Ag2ZnSiS4 (No. 7) was studied in G0W0 from r2SCAN, with spin-orbit coupling where it matters, at 300 K, where its density-of-states mass of the electrons by G0W0 equals 0.21 mₑ. Ca2ZrO4 (No. 55) was studied in HSE06, where its calculated least direct gap equals 5.47 eV.